Formula & Symmetry & Case & Functional & Remark & Surface energy [J/m2] \\
\hline
Bi2CdSe4 & Fd-3m & (311) surface & r2SCAN & - & 0.33 \\
(012)-oriented orthorhombic Bi2Mg2Ba surface & Pnma & - & r2SCAN & - & 0.54 \\
Cs2RbAg & P21/m & (100) surface & r2SCAN & - & 0.07 \\
(221)-oriented cubic ordered In0.25Ga0.75N surface & P-43m & - & r²SCAN+rVV10 & may be polar & 2.52 \\
(100)-oriented orthorhombic SiTeSe surface & I212121 & - & r²SCAN+rVV10 & - & 0.45 \\
(0001)-oriented rhombohedral Ta4Hg3O12 surface & R3m & - & r2SCAN & may be polar & 0.82 \\
(331)-oriented cubic SnPtLu surface & F-43m & - & LDA & - & 1.43 \\
(110)-oriented tetragonal AgNb3 surface & P4/mmm & - & r²SCAN+rVV10 & - & 2.27 \\
(01-11)-oriented trigonal VCu2Te2 surface & P-3m1 & - & r²SCAN+rVV10 & may be polar & 0.57 \\
(010)-oriented monoclinic AlGeO2N surface & Cc & - & r2SCAN & - & 1.90 \\
(10-11)-oriented hexagonal HgPd surface & P63/mmc & - & r2SCAN & - & 0.78 \\
(11-2)-oriented monoclinic Be3HgTe4 surface & C2 & - & r2SCAN & - & 0.32 \\
(001)-oriented monoclinic Ag4Ca3I10 surface & C2/m & - & r2SCAN & - & 0.03 \\
(0001)-oriented hexagonal TaTl3S2 surface & P-6m2 & - & r²SCAN+rVV10 & - & 0.38 \\
(140)-oriented perovskite TiMnO3 surface & - & - & r²SCAN+U & - & 1.21 \\
(0001)-oriented rhombohedral CuSr2Si surface & R3m & - & r²SCAN+rVV10 & - & 0.44 \\